transition-state theory on r2SCAN+rVV10 gives the reaction Nb-O + CH3OH → Nb-OCH3 + H-O of one molecule with one Nb-O bond in amorphous phase of Nb2O5 (local geometry of one bond selected for a low transition state: length 3.39 Å, Nb–O–Nb angles involving it 113° and 134°, 5 O nearest neighbours at the attacked Nb, 2 Nb at the leaving O) (remark: not checked against measurements; a learned potential made the glass; other bonds change too; the search is unsure in glasses with a metal; rough, as the saddle's unstable mode wasn't resolved; the attacked bond doesn't fully break; counted from a lower form of the glass; no tunnelling or back reaction) a log10 of the rate per bond in s⁻¹ (in equilibrium with the gas at 1 bar, 400 °C) of 6.8 and a log10 of the rate per bond in s⁻¹ (in equilibrium with the gas at 1 bar, 900 °C) of 5.4.

transition-state theory on r2SCAN+rVV10 predicts that the reaction Si-Si + HCl → Si-Cl + H-Si of one molecule with one Si-Si bond in amorphous Si:H at 10 at.% H concentration (cell composition H12Si108) (representative site, Si–Si bond 2.29 Å, attacked Si bound to 1 H and 3 Si, leaving Si bound to 4 Si at 103°, 113° and 123° to the bond) (remark: not checked against measurements; a learned potential made the glass; some cells of the glass have a lower form; the attacked bond doesn't fully break; no tunnelling or back reaction) has a log10 of the rate per bond in s⁻¹ (in equilibrium with the gas at 1 bar, 400 °C) of -2.3 and a log10 of the rate per bond in s⁻¹ (in equilibrium with the gas at 1 bar, 900 °C) of 1.3.

transition-state theory on r2SCAN+rVV10 predicts that the reaction Ti-O + NH3 → Ti-NH2 + H-O of one molecule with one Ti-O bond in amorphous TiSi2O6 (at one 1.82 Å bond picked for a low transition state, with the attacked Ti bonded to 6 O, and the leaving O to 1 Si and 1 Ti at an angle of 140° to the bond) (remark: not checked against measurements; a learned potential made the glass; other bonds change too; the search is unsure in glasses with a metal; the attacked bond doesn't fully break; no tunnelling or back reaction) has a log10 of the rate per bond in s⁻¹ (in equilibrium with the gas at 1 bar, 400 °C) of 3.1 and a log10 of the rate per bond in s⁻¹ (in equilibrium with the gas at 1 bar, 900 °C) of 3.7.

transition-state theory on r2SCAN+rVV10 predicts that the reaction Si-O + NH3 → Si-NH2 + H-O of one molecule with one Si-O bond in amorphous HfSiO4 (at one 1.6 Å bond picked for a low transition state, with the attacked Si bonded to 4 O, and the leaving O to 2 Si at an angle of 130° to the bond) (remark: not checked against measurements; a learned potential made the glass; other bonds change too; the search is unsure in glasses with a metal; the attacked bond doesn't fully break; no tunnelling or back reaction) has a log10 of the rate per bond in s⁻¹ (in equilibrium with the gas at 1 bar, 400 °C) of 2.6 and a log10 of the rate per bond in s⁻¹ (in equilibrium with the gas at 1 bar, 900 °C) of 4.4.

transition-state theory on r2SCAN+rVV10 predicts that the reaction Ga-O + H2O → Ga-OH + H-O of one molecule with one Ga-O bond in amorphous phase of InGaZnO4 (attack on Ga with 5 O ligands, at one bond of length 1.91 Å selected for a low TS, leaving O attached to 2 Ga and 1 In at 104° and 105° relative to the bond) (remark: not checked against measurements; a learned potential made the glass; other bonds change too; may be several orders of magnitude too high; the search is unsure in glasses with a metal; a higher saddle may lie on the way; no tunnelling or back reaction) has a log10 of the rate per bond in s⁻¹ (in equilibrium with the gas at 1 bar, 25 °C) of -2.1.